First-principles data

MACE-MPA-0 (machine-learned potential) run on Co2B (I4/mcm), (101) surface, 4.8 Å film finished: surface energy per unit area = 2.71 J/m^2
PET-OMat-S (machine-learned potential) run on SnAlY2Si2(0 1 0) surface (C2/m), 6.2 Å slab finished: surface energy per unit area = 0.91 J/m^2
GGA-PBEsol run on SnCdSrH2(11-20) surface (P3m1), 9.5 Å slab finished: surface energy per unit area = 0.60 J/m^2
PBE+D3(BJ) run on LiAuAsCl (Pmmn), (010) surface, 14.3 Å film (remark: doubtful: it includes the strain energy of another functional's geometry) finished: surface energy per unit area = 0.64 J/m^2
MACE-MPA-0 (machine-learned potential) run on Hg2AsI (R3m), (11-20) surface, 8.9 Å film finished: surface energy per unit area = 0.04 J/m^2
PET-MAD-S 1.6 (machine-learned potential) run on MoW2N3(10-10) surface (P-62m), 4.3 Å slab finished: surface energy per unit area = 2.46 J/m^2
GGA-PBEsol run on Zn2HgS2Se(1 0 0) surface (Imm2), 3.9 Å slab finished: surface energy per unit area = 0.31 J/m^2
rSCAN run on Au (Fm-3m), (111) surface, 14.2 Å film (remark: doubtful: it includes the strain energy of another functional's geometry) finished: surface energy per unit area = 0.83 J/m^2; vs observed: Au (Fm-3m): mean surface energy = 1.37 J/m²
GGA-PBE run on face-centered cubic platinum(0 0 1) surface, 17.9 Å slab finished: surface energy per unit area = 1.88 J/m^2; vs observed: Pt (Fm-3m): mean surface energy = 2.28 J/m² (solid at melting point)
r²SCAN+D4 run on pyrite-type copper disulfide(0 0 1) surface, 11.6 Å slab (remark: doubtful: it includes the strain energy of another functional's geometry) finished: surface energy per unit area = 0.46 J/m^2
WC run on L12 FeNi3(1 1 1) surface, 8.1 Å slab (remark: doubtful: it includes the strain energy of another functional's geometry) finished: surface energy per unit area = 2.33 J/m^2
PET-OMAD-S (machine-learned potential) run on Al2In3P5(1 0 0) surface (I-4m2), 4.0 Å slab finished: surface energy per unit area = 0.68 J/m^2
r2SCAN meta-GGA run on C54 titanium digermanide(0 1 0) surface (Fddd), 10.8 Å slab (remark: doubtful: it includes the strain energy of another functional's geometry) finished: surface energy per unit area = 1.33 J/m^2
GGA-PBEsol run on body-centered cubic tungsten(1 1 0) surface, 11.2 Å slab finished: surface energy per unit area = 3.58 J/m^2; vs observed: W (Im-3m): mean surface energy = 2.9 J/m² (crystal-vapor)
GGA-PBE run on orthorhombic Bi2Se3 (Pnma), (100) surface, 11.7 Å film finished: surface energy per unit area = 0.05 J/m^2
r2SCAN meta-GGA run on Al2Ga3P4As(0 1 0) surface (Cm), 3.9 Å slab (remark: doubtful: it includes the strain energy of another functional's geometry) finished: surface energy per unit area = 0.72 J/m^2
r2SCAN meta-GGA run on Al5PAs3Sb (R3m), (11-20) surface, 6.1 Å film finished: surface energy per unit area = 0.83 J/m^2
GGA-PBEsol run on NiCoGeSi(0 0 1) surface (P2_1/m), 17.5 Å slab finished: surface energy per unit area = 1.96 J/m^2
GGA-PBE run on Cr2CO(11-20) surface (P-6m2), 4.1 Å slab (remark: doubtful) finished: surface energy per unit area = 2.08 J/m^2
PBEsol+D3 run on germania(0 0 1) surface (Pa-3), 4.8 Å slab (remark: doubtful: it includes the strain energy of another functional's geometry) finished: surface energy per unit area = 1.54 J/m^2
optB88-vdW run on TiZr2HfN2(0 1 0) surface (Amm2), 3.8 Å slab (remark: doubtful: it includes the strain energy of another functional's geometry) finished: surface energy per unit area = 2.45 J/m^2
GGA-PBEsol run on Rb4HCl3(1 1 0) surface (P4/mmm), 16.2 Å slab finished: surface energy per unit area = 0.10 J/m^2
GGA-PBEsol run on L12 cerium trialuminide(1 1 1) surface, 5.0 Å slab finished: surface energy per unit area = 1.34 J/m^2
DFT-LDA run on indium bismuthide(10-10) surface (P6_3/mmc), 10.8 Å slab (remark: doubtful: it includes the strain energy of another functional's geometry) finished: surface energy per unit area = 0.46 J/m^2
PET-OMAD-S (machine-learned potential) run on TiHf2N3(10-10) surface (P-3m1), 8.2 Å slab finished: surface energy per unit area = 2.87 J/m^2
WC run on Mo2W3Si10(0 1 0) surface (Fmmm), 7.8 Å slab finished: surface energy per unit area = 2.70 J/m^2
PET-MAD-S 1.6 (machine-learned potential) run on layered hexagonal aluminum nitride(11-20) surface (P6_3/mmc), 6.6 Å slab finished: surface energy per unit area = 2.26 J/m^2
DFT-LDA run on NbPS(0 0 1) surface (Immm), 12.0 Å slab (remark: doubtful: it includes the strain energy of another functional's geometry) finished: surface energy per unit area = 1.54 J/m^2
SevenNet-0 (machine-learned potential) run on CuNi2Co(1 1 0) surface (Pmm2), 6.0 Å slab finished: surface energy per unit area = 1.65 J/m^2
PET-MAD-S 1.6 (machine-learned potential) run on K2PtC2 (P-3m1), (11-20) surface, 10.4 Å film finished: surface energy per unit area = 0.42 J/m^2
PET-OMat-S (machine-learned potential) run on La5Ca(0 1 0) surface (C2/m), 5.6 Å slab finished: surface energy per unit area = 0.73 J/m^2
GGA-PBEsol run on Au3In (Pmmn), (100) surface, 7.1 Å film finished: surface energy per unit area = 0.86 J/m^2